Calculated properties

With vdW-DF-C09, we obtain for NbPbAs (P4/nmm) a volume of 21.4 Å³ per atom.

With r2SCAN meta-GGA, we obtain for PbV5Ge6 (C222, orthorhombic) (at the lattice parameters of PbSi5Ge6) a density of states within about 0.4 eV of the Fermi level of 0.795 states/eV per atom, a spin polarisation near the Fermi level of 32.63 % and a largest spin moment on one atom of 2.373 μB.

With HSE06 hybrid DFT, we obtain for Ag2Sb2SeS5 (Cm) (at 1.5 GPa) a density of states within about 0.2 eV of the Fermi level of 0.399 states/eV per atom.

With MACE-MPA-0+D3(BJ) (machine-learned potential), we obtain for C4H6Cl10Ge4 (P-1, triclinic) (uniaxial strain ε = +1% along [010]) an energy relative to the unstrained cell of 0.018 meV/atom and a uniaxial stress, positive in tension of 0.054 GPa.

Calculations on Pt6CuSb (I4/mmm, tetragonal) with DFT-LDA yield a density of states within about 0.4 eV of the Fermi level of 0.752 states/eV per atom.

Calculations on RaP2O6 (P-31m) with DFT (PBEsol) yield a shear modulus (Hill average) of 76.53 GPa, a Young's modulus (Hill average) of 194.8 GPa, an elastic constant C11 of 325.6 GPa, an elastic constant C12 of 95.01 GPa and an elastic constant C13 of 58.04 GPa.

Calculations on Hf2MoSe2Te4 (P3m1, trigonal) with DFT-LDA yield a density of states within about 0.2 eV of the Fermi level of 0.404 states/eV per atom.

Calculations on Y8P4TeSe3 (Imm2, orthorhombic) (at 2 GPa) with r2SCAN meta-GGA yield a volume of 23.7 Å³ per atom.

With DFT (PBEsol), we obtain for SrMgSn2Se4 (Cmmm, orthorhombic) (under biaxial strain of -1.5% in the (100) plane) an energy relative to the unstrained cell of 4.024 meV/atom and a mean in-plane stress, positive in tension of -1.678 GPa.

Calculations on AgF2H (R-3m, rhombohedral) (under biaxial strain of +1% in the (0001) plane) with DFT-LDA yield a volume of 13.3 Å³ per atom.

Calculations on Zn3SbI3 (Pm, monoclinic) with DFT (PBEsol) yield a volume of 33.2 Å³ per atom.

Calculations on Pb4CdS2Se3 (R-3m, rhombohedral) with HSE06 hybrid DFT yield a volume of 26.9 Å³ per atom.

Calculations on CsNa2AsSe4 (I-42m) with DFT (PBEsol) yield a bulk modulus of 19 GPa.

Calculations on YTlSe2 (R-3m) with PET-OMat-S (machine-learned potential) yield an energy of formation of -1.41 eV per atom.

As measured, CrB (orthorhombic, Cmcm) has a formation enthalpy of -75.4 kJ/mol. With DFT-LDA, we obtain for CrB (chromium monoboride) (P63/mmc, hexagonal) an energy of formation of 0.07 eV per atom.

With DFT (PBEsol), we obtain for SnSi3C2Ge2 (Cm) (at 1.5 GPa) a volume of 15.7 Å³ per atom.